First-principles data

Ir2GaAl (P4/mmm), (102) surface | DFT-PBEsol | work function Φ: 5.08 eV
TaNb6W3 (P21/m), (31-1) surface | DFT-r2SCAN | work function Φ: 4.65 eV
Zr3P(122) surface (Pnma) | DFT-PBEsol | work function Φ: 3.60 eV
PaNi2OsBe2 (Cmmm), (041) surface, no spin | DFT-r2SCAN | work function Φ: 4.28 eV